First-principles data

Compound; Case; Theory; Remark; Result
F_i in low-density a-InGaZnO₄ (ρ = 4.75 g/cm³); site occupied as fluoride at defect charge -1, F bound 2.06 Å from Ga and 2.18 Å from In, electron chemical potential at the CBM, ½F₂ reference state; HISS; "a learned potential made the glass; not checked against measurements; one site in one model"; defect formation energy, q = -1 -3.85 eV
OH-terminated amorphous SiO₂ (4.1 OH nm⁻²); reaction Mo(C6H6)2 → Mo(C6H6)* + C6H6, 1.45 nm² periodic slab model; r2SCAN+rVV10; "this method missed its lab check on barriers; a lower path may exist; one patch of a glass that a learned potential made; the products lie above the transition state; the slab has a lower form"; activation barrier from the adsorbed state 1.69 eV